* MoVS3Se (space group P3m1, trigonal): rVV10 density of states within about 0.2 eV of the Fermi level 0.323 states/eV per atom, spin polarisation near the Fermi level -63.36 %, shear modulus (Hill average) 29.99 GPa, Young's modulus (Hill average) 75.64 GPa, elastic constant C11 176.8 GPa, elastic constant C12 49.24 GPa